Simulation summary

| Compound | Symmetry | System | Functional | Remark | Electron affinity (EA) [eV] | measured |
|---|---|---|---|---|---|---|
| (11-20)-oriented rhombohedral ordered CdS0.2Te0.8 surface | #160 | slab thickness = 4.5 Å | GGA-PBE | - | 2.80 | - |
| β-gallium selenide | #194 | nanosheet, 1 ML | HSE06@PBE | - | 3.48 | GaSe (phase not stated): electron affinity 3.35 eV |
| rhombohedral Sb2SSeTe | #160 | nanosheet, N = 2 layers | PBE+D3(BJ) | doubtful | 5.52 | - |
| orthorhombic tin monoxide (SnO) | #31 | nanosheet, N = 4 layers | HSE06+D3(BJ)-ATM | - | 3.13 | SnO (P4/nmm): electron affinity 3.8 eV (printed film about 4 nm thick, UPS) |
| C | Fd-3m | (110) surface, 18.9 Å film, hydrogen-capped | r2SCAN+D3(BJ)-ATM | - | 0.59 | - |
| alpha-platinum dioxide | #164 | nanosheet, N = 4 layers | vdW-DF-C09 | - | 5.87 | - |
| (11-20)-oriented trigonal InGaAsP surface | #156 | slab thickness = 8.3 Å | GGA-PBEsol | - | 3.83 | - |
| Pb2TeS | P4/mmm | (110) surface, 9.4 Å film | GGA-PBEsol | - | 4.16 | - |
| (0001)-oriented α-quartz germanium dioxide surface | - | slab thickness = 9.5 Å | GGA-PBE | - | 4.59 | - |
| tetragonal silicon ditelluride (SiTe2) | #122 | (110)-oriented surface, slab thickness = 6.7 Å | GGA-PBE | - | 4.10 | - |
| rhombohedral MgGeSi2O6 | #146 | nanosheet, N = 2 layers | rev-vdW-DF2 | doubtful | 1.52 | - |
| (0001)-oriented hexagonal lanthanum oxide surface | #164 | slab thickness = 18.1 Å | GGA-PBEsol | - | 1.62 | La2O3 (P-3m1): electron affinity 1.9 eV |